Calculated properties

Formula  System  Functional  Ionization potential [eV]
YHSe$_{2}$  2D sheet  TASK  6.46